DFT results

Within r²SCAN, Cu5Pd4SrZn4 [I4/mcm] is found to have a V/N of 15.2 Å³ per atom.